Calculated properties

According to DFT-PBEsol, Sn<sub>2</sub>Si<sub>3</sub>CGe<sub>4</sub> [R3m] has a volume of 21.6 Å^3/atom.